{"formula": "Zr2Ti2PbSb", "sg": "I4mm, #107", "xc": "WC", "D(E) averaged from about 0.2 eV below to about 0.2 eV above EF [states/eV per atom]": 0.879}
{"formula": "TaRhCoZn", "sg": "I-4m2, #119", "case": "at 5 GPa", "xc": "optB86b-vdW", "D(E) averaged from about 0.2 eV below to about 0.2 eV above EF [states/eV per atom]": 0.369, "average electron speed at the Fermi level [10⁵ m/s]": 5.207}